DFT results

At the transition-state theory on HSE06-D3(BJ)//r²SCAN+rVV10 level, the reaction O-H* + HfCl4 → O-HfCl3* + HCl at a full inhibitor layer of tris(dimethylamino)(methyl)silane (bound by SiMe(NMe2)3 + H* → SiC5H15N2* + C2H7N; 1.4 per nm²) on amorphous SiO₂ surface bearing 4.1 OH groups per nm² (1.45 nm² periodic slab, gas held at 10 Pa) (remark: not checked against measurements; one patch of a glass that a learned potential made; the slab has a lower form; with estimated vibrations) shows a log10 of the site-normalized net reaction rate in s⁻¹ at 150 °C, with competing channels neglected of 1.2, a log10 of the site-normalized net reaction rate in s⁻¹ at 250 °C, with competing channels neglected of 1.0 and a log10 of the site-normalized net reaction rate in s⁻¹ at 350 °C, with competing channels neglected of 0.8.